DFT results

ScSi2NbO8 (I-4m2) by r2SCAN → atomic volume 10.4 Å³ per atom
ordered Ge0.5Si0.5O2 (C2), under an applied pressure of 4 GPa by PBEsol → atomic volume 13.6 Å³ per atom